Computed values

Q: What does r2SCAN give for Al₄PAsSb₂ (Cm) (remark: without LO-TO splitting)?
A: The maximum zone-center phonon frequency (no LO-TO splitting) is 412 cm-1.

Task: estimate the PBE+D3(BJ) result for Re4S5Se3 (P3m1).
Answer: mass per unit volume 9.036 g/cm^3, ⟨dNN⟩ 2.443 Å, lattice constant a 3.138 Å, c lattice constant 24.61 Å and average distance from the Re site to its 6 nearest neighbors 2.453 Å

Task: estimate the LDA result for TiSiO₄ (titanium orthosilicate) (Cmmm) (under uniaxial strain of +4.5% in the [001] direction, other dimensions fixed).
Answer: computed VBM–CBM gap 0.96 eV

Task: estimate the LDA result for ZrMoC₂ (R3̄m) (-1.2% [0001] uniaxial strain).
Answer: density of electronic states g(E) within roughly 0.2 eV on either side of the Fermi level 0.324 states/eV per atom, mean carrier speed at the Fermi energy 5.019 10⁵ m/s, E_strained − E_unstrained 2.247 meV/atom and σ (uniaxial, tension positive) -5.543 GPa

Task: estimate the SevenNet-0 (machine-learned potential) result for Mn₄GaAlP₄ (C2/m) (remark: doubtful: it relaxed to a cell whose proportions differ from the given one's by over 8%).
Answer: minimum optical phonon frequency ω_min at the Γ point (imaginary modes negative) 45.47 cm-1

Q: What does MACE-MPA-0 (machine-learned potential) give for CoNiGeSi (Pmmm)?
A: The B0 is 176 GPa.

Task: estimate the PET-OMat-S (machine-learned potential) result for YSc₂N₃ (C2/m).
Answer: G_VRH 133.2 GPa, aggregate Young's modulus Y (VRH) 319.1 GPa, Hill-averaged Poisson ratio 0.198, polycrystalline longitudinal elastic wave velocity vl 8.538 km/s, shear sound speed (polycrystalline) 5.240 km/s and ΘD (elastic) 740.0 K

Task: estimate the PBEsol result for ordered Ga₀.₅Al₀.₅N (Pmn2₁).
Answer: G_VRH 113.5 GPa, aggregate Young's modulus Y (VRH) 285.4 GPa, Hill-averaged Poisson ratio 0.257, empirical Vickers hardness estimate 17.14 GPa and polycrystalline longitudinal elastic wave velocity vl 8.556 km/s